1. hydroxylated monoclinic HfO2(-111), with 2.3 terminal OH and 2.3 bridging OH per nm², gain peak (mostly the O-H stretch of hydrogen-bonded OH bonded to two Hf) in the infrared difference spectrum (after less before, reacting groups only, field normal to the surface, 20 cm-1 line width) of the step O-H* + SiMe3(NMe2) → O-SiMe3* + HNMe2, 1.3 nm² cell: r²SCAN+rVV10 (remark: such values missed their lab check in r2SCAN+rVV10; the product may have lower forms) harmonic frequency 3254 cm-1
2. diamond cubic Si [Fd-3m], Sb on Si's site next to interstitial C, charge 0, Cs symmetry, local vibrational mode: the 2nd highest of 3, mainly a stretch of Si-C: HSE06 at r²SCAN's lattice vibrational wavenumber in the harmonic approximation using a cell with 64 sites and a single k point 891 cm-1
3. α-cristobalite SiO2(101) with 4.9 single silanols per nm², band of the twist of CH2 bonded to C and N (mixed with the wag of CH2 bonded to C and N; the higher in wavenumber of 2 such; 2 modes per cell) at the reacting site after the step O-H* + Hf(NEtMe)4 → O-Hf(NEtMe)3* + HNEtMe, 1.6 nm² cell: rev-vdW-DF2 (remark: such values missed their lab check in r2SCAN+rVV10; the product may have lower forms) intensity-weighted average harmonic wavenumber 1287 cm-1
4. bare β-Si3N4(0001), band of the N-C stretch of CH2 bonded to C and N (mixed with the N-C stretch of CH3 bonded to N; skeletal bend at Si bonded to four N; the highest in wavenumber of 3 such; one mode per cell) at the reacting site after the step Hf(NEtMe)4 → Hf(NEtMe)3* + NEtMe*, 1.5 nm² cell: rev-vdW-DF2 (remark: such values missed their lab check in r2SCAN+rVV10; the product may have lower forms) harmonic frequency 1169 cm-1